Simulation summary

r²SCAN gives HfZr2Pd4Sb4 (Pm) a nearest neighbours (Pd–Sb) of 2.60 Å, a nearest neighbours (Zr–Sb) of 2.82 Å and a nearest neighbours (Hf–Pd) of 2.94 Å. r2SCAN+rVV10 predicts that the thallium neptunium chloride TlNpCl6 (P-31c) has a nearest neighbours (Np–Cl) of 2.52 Å and a nearest neighbours (Tl–Cl) of 3.17 Å. r²SCAN gives Pt4Ag3 (Cm) a nearest neighbours (Pt–Pt) of 2.77 Å, a nearest neighbours (Pt–Ag) of 2.78 Å and a nearest neighbours (Ag–Ag) of 2.79 Å. r²SCAN gives the strontium copper arsenide SrCuAs (P-6m2) a nearest neighbours (Cu–As) of 2.43 Å and a nearest neighbours (Sr–Cu) of 3.27 Å. r2SCAN+rVV10 gives C11H19NO (P-1) a nearest neighbours (H–N) of 1.02 Å, a nearest neighbours (C–H) of 1.08 Å, a nearest neighbours (C–O) of 1.25 Å, a nearest neighbours (C–N) of 1.33 Å and a nearest neighbours (C–C) of 1.39 Å. r²SCAN predicts that the thulium molybdenum silicide Tm2Mo3Si4 (P2_1/c) has a nearest neighbours (Si–Si) of 2.49 Å, a nearest neighbours (Mo–Si) of 2.52 Å and a nearest neighbours (Tm–Si) of 2.77 Å. r²SCAN predicts that the magnesium iridium boride MgIr3B (R-3m) has a nearest neighbours (Ir–B) of 2.12 Å and a nearest neighbours (Mg–Ir) of 2.73 Å. r2SCAN+rVV10 predicts that C26H18N4 (P-1) has a nearest neighbours (C–H) of 1.08 Å, a nearest neighbours (C–N) of 1.17 Å and a nearest neighbours (C–C) of 1.35 Å. r²SCAN predicts that TiLaAsO (P4/nmm) has a nearest neighbours (La–O) of 2.39 Å and a nearest neighbours (Ti–As) of 2.57 Å. r2SCAN+rVV10 gives C10H10Cl6N2O2U (P-1) a nearest neighbours (U–Cl) of 2.65 Å. r2SCAN+rVV10 gives the calcium zinc antimonide Ca2ZnSb2 (Pnma) a nearest neighbours (Zn–Sb) of 2.70 Å and a nearest neighbours (Ca–Sb) of 3.10 Å. r2SCAN+rVV10 gives the barium chromium arsenide Ba4CrAs4 (P4_2/nmc) a nearest neighbours (Cr–As) of 2.42 Å and a nearest neighbours (Ba–As) of 3.35 Å.